- am-InGaZnO₄, O atom (bonded to 2 In and 1 Ga; 2.81 Å from the defect) at an O vacancy (charge 0; the missing O was bonded to 1 In, 2 Ga and 1 Zn; nearest metals Ga at 1.5 Å, Ga at 1.7 Å, Zn at 2.2 Å, In at 2.4 Å and Ga at 3.5 Å): r²SCAN (remark: such values missed their lab check; a learned potential made the glass) ¹⁷O QCC (C_Q) 4.54 MHz, electric field gradient asymmetry parameter 0.37